* amorphous SiO2/largely crystalline HfO2 with an oxide layer of 75% In and 25% La: r2SCAN with HSE06's opening (remark: a learned potential made the glass) calculated E_g(slab) 4.089 eV